DFT results

Crystal & Space group & Case & Functional & Remark & Result & lab value \\
\hline
AgAu5Cu10 & Immm & - & DFT (r2SCAN) & - & average bond length from Ag to its 12 closest atoms 2.718 Å & - \\
HfIrIn & P-62m & (10-10) surface, 8.8 Å thick film & hybrid DFT (HSE06) & - & calculated bandgap energy 0.00 eV & - \\
NiPt5Al2 & I4/mmm & - & PET-OMat-S (machine-learned potential) & doubtful: the cell and its end members may not have kept one structure & E_mix (ref. Ni3Al and Pt3Al, both Pm-3m) -15.51 meV/atom & - \\
BaAg2Zn2 & I4/mmm & (100) surface, 4.7 Å thick film & hybrid DFT (HSE06) & doubtful: it includes the strain energy of another functional's geometry & surface energy γ 0.62 J m-2 & - \\
HfZrPtSe6 & P3m1 & neutral Pt_Se (site 5 of 6), calculated in a cell of 36 atoms & rVV10 & - & electronic density of states near the Fermi level (within about 0.4 eV) 0.106 states/eV per atom & - \\
La6RuTe5 & C2/m & - & DFT (r2SCAN) & - & minimum interatomic distance 2.802 Å & - \\
HfTe2 & P-3m1 & neutral Te vacancy, under -2.4% of biaxial strain in the (0001) plane, 27-atom cell, Hf-rich & rev-vdW-DF2 & - & defect formation energy 1.69 eV & - \\
BaAuSn & Imm2 & (100) surface, 7.4 Å thick film & DFT (r2SCAN) & - & surface energy γ 0.71 J m-2 & - \\
Hf3TaNb2C6 & C2/m & (010) surface, 14.4 Å film & hybrid DFT (HSE06) & doubtful: it includes the strain energy of another functional's geometry & surface energy γ 3.57 J m-2 & - \\
RuCuAl4 & P4/nbm & (101) surface, 11.7 Å thick film & DFT (r2SCAN) & doubtful: it includes the strain energy of another functional's geometry & surface energy γ 1.43 J m-2 & - \\
NbRh & P21/m & (001) surface, 9.7 Å thick film & DFT-PBEsol & - & calculated bandgap energy 0.00 eV & bulk NbRh (L1_0, P4/mmm): band gap 0 eV (a metal, no gap) \\
LiLuS2 & R-3m & - & r²SCAN+rVV10 & - & mean atomic volume 19.1 Å³/atom & - \\